DFT results

| Crystal | System | Functional | Remark | Equilibrium trap charge state with E_F at E_v of a-InGaZnO4 [e] | Defect charge state with the Fermi level at the conduction band edge of amorphous InGaZnO4 [e] |
|---|---|---|---|---|---|
| V_O + 2 N (replacing 2 O beside the vacancy) near the a-InGaZnO4/a-SiO2 interface (model no. 2) | 1.2 Å into the a-InGaZnO4 from interface 1 | TASK | one site in one model; shallow levels aren't counted; includes a wider rearrangement of the stack | 1 | 0.00 |